Calculated properties

formula & space group & case & functional & remark & result \\
\hline
Sn4GeSi7 & Cm & - & DFT (PBEsol) & doubtful: it relaxed to a cell whose proportions differ from the given one's by over 8% & density of electronic states g(E) within roughly 0.4 eV on either side of the Fermi level 0.108 states/eV per atom \\
ordered Sc$_{0.5}$Ga$_{0.5}$N & Cm, monoclinic & (0 1 0) surface plane, 6.7 Å film & hybrid DFT (HSE06) & - & average nearest-neighbour interatomic distance 1.919 Å; extent of the slab's atomic coordinates along the surface normal 5.235 Å; min. internuclear distance 1.817 Å \\
GeSiCSn & Pmm2, orthorhombic & (1 0 0) surface plane, 16.2 Å film & DFT (PBEsol) & - & density of electronic states g(E) within roughly 0.2 eV on either side of the Fermi level 0.137 states/eV per atom \\
Y$_8$C$_4$Bi & C2/m, monoclinic & neutral Y$_{i}$ center, 26-atom cell, from the pure elements & hybrid DFT (HSE06) & doubtful: it includes the strain energy of another functional's geometry & E$_f$ 3.48 eV \\
TaNbV$_2$N$_4$ & P$\bar{6}$m2, hexagonal & Ru$_{Ta}$ center, 1 in 4 & hybrid DFT (HSE06) & - & density of electronic states g(E) within roughly 0.4 eV on either side of the Fermi level 0.213 states/eV per atom \\
Ni$_4$AgIn & F$\bar{4}$3m, cubic & neutral Ag$_{In}$ center, 24-atom cell, from the pure elements & SevenNet-0 (machine-learned potential) & - & E$_f$ 0.69 eV \\
Ti5In2Sb & I4/mmm & neutral Sb-on-Ti antisite (next to 4 Sb and 8 Ti), 32-atom cell & DFT (r2SCAN) & - & density of electronic states g(E) within roughly 0.4 eV on either side of the Fermi level 0.738 states/eV per atom \\
TiTa$_2$Mo & Immm, orthorhombic & (0 1 0) surface plane, 6.9 Å film & PET-MAD-S 1.6 (machine-learned potential) & - & surface energy per unit area 2.64 J m⁻² \\
Hf$_3$MoRu$_2$ & P4/mmm, tetragonal & - & MS-B86bl & doubtful: it includes the strain energy of another functional's geometry & heat of formation -0.56 eV/atom \\
CuN$_3$C$_3$H$_4$Cl & P$\bar{1}$, triclinic & neutral C$_{i}$ center, 24-atom cell, from the pure elements & PET-OMat-S+D3(BJ) (machine-learned potential) & - & E$_f$ 3.50 eV \\
LaSi$_2$TaO$_8$ & I$\bar{4}$, tetragonal & neutral Si$_{i}$ center, 24-atom cell, from the pure elements & DFT (LDA) & doubtful: it includes the strain energy of another functional's geometry & E$_f$ 3.91 eV \\
Ge$_3$SiC & C2/m, monoclinic & P$_{C}$ center, 1 in 6 & DFT (LDA) & - & density of electronic states g(E) within roughly 0.4 eV on either side of the Fermi level 0.103 states/eV per atom \\